Simulation summary

| Crystal | Space group | Theory | Average volume per atom [Å³/atom] |
|---|---|---|---|
| HgHf4N3 | P63/mmc | DFT-r2SCAN | 14 |
| orthorhombic Sb2O5S | Aem2 | r2SCAN+rVV10 | 15 |